Calculated properties

transition-state theory on r2SCAN+rVV10 (no better than guessing on published processes) gives the initial uptake of dicarbonyl(cyclopentadienyl)(ethyl)ruthenium after the inhibitor (dimethylamino)trimethylsilane (100 Pa; a full layer wherever it stays) on bare Ru(0001) as against amorphous SiO2 with 4.1 × 10¹⁴ OH/cm² (precursor pressure at the surface 10 Pa) (remark: this method missed its lab check on sticking probabilities; first steps on ideal surfaces, not a film's selectivity; one patch of a glass that a learned potential made; the slab has a lower form; this approach missed its lab check on selectivity; uptake on Ru(0001) is rough; uptake on SiO2 may be too high) a log10(R_Ru(0001)/R_SiO2) for uptake at 150 °C of 30.7 and a log10(R_Ru(0001)/R_SiO2) for uptake at 250 °C of 24.8.